DFT results

Q: What does r2SCAN+U give for Cr2O3 (#167)?
A: The energy release (−ΔE) for reaction with water ice is 0.21 eV per molecule.

Q: What does r2SCAN+U give for MgAlCrO4 (Imma)?
A: The energy release (−ΔE) for reaction with water ice is 0.15 eV per molecule.

Task: estimate the DFT (r2SCAN) result for quartz (SiO2) (#154).
Answer: energy release (−ΔE) for reaction with water ice 0.00 eV per molecule and mass of H₂O taken up from ice in the first step relative to the material's initial mass 0.00 %

Q: What does r2SCAN+U give for LaCrO4 (#141) (remark: the crystal is unstable)?
A: The energy release (−ΔE) for reaction with water ice is 0.52 eV per molecule.